First-principles data

[HISS] an O vacancy near the interface of amorphous HfO2 on amorphous InGa3Zn2O8, 2.0 Å into the amorphous HfO2 from interface 2, at a site bonded to 3 Hf, Fermi level at the VBM of amorphous InGa3Zn2O8, against O2 molecules (remark: one site in one model; not converged with the cell's size; a lower structure may be missing; not checked against measurements): defect formation energy E_f for q = +2 = -2.29 eV
[r2SCAN+rVV10//rev-vdW-DF2] atomic O coadsorbed with 9.8 preadsorbed CO per nm² on Ru(0001), 1.02 nm² cell (remark: the same calculation in rev-vdW-DF2 missed its lab check on clean surfaces): formation energy w.r.t. H2O(g) + H2(g) = -0.15 eV, adsorption energy relative to that on the clean surface (positive = destabilized) = 0.57 eV
[r2SCAN+rVV10//rev-vdW-DF2] PO adsorbed on Al/Ir-terminated IrAl(110) (remark: the same calculation in rev-vdW-DF2 missed its lab check): formation energy relative to H2O(g), PH3(g) and H2(g) = -1.75 eV
[rev-vdW-DF2] CHCHCHCC on Al-terminated Al3Ta(110) (remark: this method missed its lab check): formation energy w.r.t. CH4(g) + H2(g) = 6.42 eV
[DD-PBE0] substitutional nitrogen impurity (N_O) in an amorphous oxide of In and Zn in the atomic ratio 1:5, at an O site originally bonded to Zn at 1.93 Å, Zn at 1.99 Å, Zn at 2.04 Å, Zn at 2.07 Å, Fermi level at the conduction band minimum, against ½N2 and ½O2 (remark: a learned potential made the glass; not checked against measurements, and a related check on crystals missed; one site in one model): E^f (q = +1) = 5.29 eV, E^f (q = -1) = 4.17 eV
[HISS] oxygen vacancy (V_O) close to the interface between amorphous HfO2 and amorphous In2O3, 0.0 Å into the amorphous HfO2 from interface 1, at a site bonded to 3 Hf + 1 In, Fermi level at the VBM of amorphous In2O3, against O2 molecules (remark: one site in one model; a lower structure may be missing; not checked against measurements): defect formation energy E_f for q = +2 = -1.96 eV
[DD-PBE0] low-density a-InGaZnO4 (4.75 g/cm³) with interstitial F, at a site where it rests at charge -1 as a fluoride ion, with F bonded to Ga at 2.06 Å, In at 2.18 Å, Fermi level at the conduction band minimum, against ½F2 (remark: a learned potential made the glass; not checked against measurements; one site in one model): E^f (q = -1) = -4.02 eV
[HISS] Zn substituting for Al near the a-Al2O3/a-InGaZn4O7 interface, 2.1 Å into the amorphous Al2O3 from interface 1, at a site bonded to 4 O, Fermi level at the VBM of amorphous InGaZn4O7, against hcp Zn and fcc Al (remark: one site in one model; a hybrid's energy for a metal is a doubtful reference; not checked against measurements): defect formation energy E_f for q = -1 = 6.97 eV